formula & symmetry & case & method & remark & result & lab value \\
\hline
Rh2ZnAl & Fm-3m & -1% uniaxial strain along [001] & r2SCAN & - & lowest optical phonon at the zone centre (negative if imaginary) 203.3 cm⁻¹ & - \\
ordered MgVI$_{1.5}$Br$_{2.5}$ & Cm & - & r²SCAN+D3(BJ) & not the ground state & hole mass (harmonic mean over directions) 2.388 m_e; highest zone-centre vibration of the computed cell 272.0 cm⁻¹; largest spin moment on one atom 2.700 μB; energy of mixing from MgVI4 and MgVBr4 in the P2/m structure 7.856 meV/atom & - \\
Au$_2$MoPt$_2$ & P-3m1 & [1-100] axis strained uniaxially by -1% & EAM (force field) & - & volume 16.0 Å³ per atom & - \\
gamma′-Co$_3$Ta & - & +1.6% (111) biaxial strain & HSE06 & - & density of states within about 0.2 eV of the Fermi level 0.352 states/eV per atom; mean Fermi velocity 4.356 10⁵ m/s; energy relative to the unstrained cell 10.86 meV/atom; mean in-plane stress, positive in tension 9.033 GPa & - \\
GeNbW & P-62m & - & PBEsol & without LO-TO splitting & highest zone-center phonon frequency 314 cm⁻¹ & - \\
ordered Ba$_{0.5}$Ca$_{0.5}$Ag$_2$S$_2$ & C2/m & - & PBEsol & - & hole mass (harmonic mean over directions) 0.378 m_e; shear modulus (Hill average) 24.65 GPa; Young's modulus (Hill average) 65.69 GPa; highest zone-centre vibration of the computed cell 278.6 cm⁻¹; energy of mixing from CaAg2S2 and BaAg2S2 in the P-3m1 structure 21.37 meV/atom; Poisson's ratio (Hill average) 0.332 & - \\
ScZr2NbO8 & I-4 & - & PBEsol & - & calculated smallest direct gap 3.484 eV & - \\
orthorhombic O$_4$SnW & - & - & PBEsol & doubtful: two programs disagree under PBEsol & calculated smallest direct gap 1.227 eV & O4SnW (β, cubic, P213): band gap 2.6 eV \\
ClF$_3$PdRb$_2$ & Amm2 & at the lattice parameters of K$_2$PdF$_3$Cl & PBEsol & - & static dielectric constant 4.8 & - \\
GaMgPd$_4$Zn$_2$ & P4/mmm & - & BLYP & - & density of states within about 0.2 eV of the Fermi level 0.358 states/eV per atom & - \\
Nb2AuC & R3m & - & HSE06 & - & density of states within about 0.2 eV of the Fermi level 0.547 states/eV per atom; mean Fermi velocity 4.874 10⁵ m/s & - \\
Sc2Te2Se & Cc & +4.5% shear strain between [010] and [001] & MS1 & - & calculated smallest direct gap 0.981 eV & - \\
PtS$_6$SnTi & R3 & (0001) plane strained biaxially by +2.4%, remaining dimensions unchanged & r2SCAN & - & calculated smallest direct gap 0.965 eV & - \\
CuMgSe$_2$ & Cm & - & vdW-DF3-opt1 & - & density of states within about 0.2 eV of the Fermi level 0.607 states/eV per atom & - \\
ordered ZnSe$_{0.25}$S$_{0.5}$Te$_{0.25}$ & Cm & - & PBEsol & - & hole mass (harmonic mean over directions) 0.280 m_e; shear modulus (Hill average) 28.67 GPa; Young's modulus (Hill average) 74.94 GPa; highest zone-centre vibration of the computed cell 301.1 cm⁻¹; energy of mixing from Zn4S3Te and Zn4Se3Te in the Cm structure 7.997 meV/atom; Poisson's ratio (Hill average) 0.307 & - \\
Al$_5$InP$_6$ & P3m1 & - & PBEsol & - & calculated band gap 1.27 eV & - \\